Computed values

Calculations on KSi2 (P63/mmc) with r2SCAN yield an atomic volume of 25.4 Å³/atom.
With r2SCAN, we obtain for Rb2Mg3SiAs4 (C222) an atomic volume of 27.2 Å³/atom.